Task: estimate the r²SCAN with HSE06's shift result for amorphous Te-S-Ge (30 at.% S and 23 at.% Ge, balance Te) (remark: a learned potential made the glass; this method failed a lab check: Tauc gap, between like materials).
Answer: calculated Tauc gap 0.868 eV

Q: What does r²SCAN+rVV10 give for amorphous Ti-Pb-O (cation ratio Ti:Pb = 80:20) (remark: a learned potential made the glass)?
A: The density is 5.074 g/cm³, the Young's modulus is 96.6 GPa, the mean coordination of the cations is 5.74, the mean bond length is 2.080 Å and the formation energy is -3.04 eV/atom.

Q: What does r²SCAN+D3 give for amorphous S-As-Si-Ge (25 at.% As, 20 at.% Si and 15 at.% Ge, balance S) (remark: a learned potential made the glass)?
A: The calculated gap without tail states is 1.83 eV.

Q: What does r²SCAN give for amorphous aluminum silicon boron oxide (Al0.7Si0.25B0.05O1.625) (remark: a learned potential made the glass)?
A: The static dielectric constant is 7.05.

Q: What does r²SCAN+rVV10 give for amorphous Sb-S-Ge-Si (30 at.% S, 16 at.% Ge and 10 at.% Si, balance Sb) (remark: a learned potential made the glass)?
A: The density is 4.488 g/cm³, the Young's modulus is 29.1 GPa, the mean coordination is 3.01, the mean bond length is 2.562 Å and the formation energy is -0.145 eV/atom.

Task: estimate the r²SCAN with HSE06's shift result for amorphous Te-Se-Ge (32 at.% Se and 24 at.% Ge, balance Te) (remark: a learned potential made the glass; this method failed a lab check: Tauc gap, between like materials).
Answer: calculated Tauc gap 0.821 eV

Task: estimate the HSE result for amorphous S-As-Ge (27 at.% As and 18 at.% Ge, balance S) (remark: a learned potential made the glass).
Answer: calculated gap without tail states 2.67 eV

Q: What does r²SCAN with HSE06's shift give for amorphous GaSiS2 (remark: a learned potential made the glass; this method failed a lab check: Tauc gap, between like materials)?
A: The calculated Tauc gap is 1.66 eV.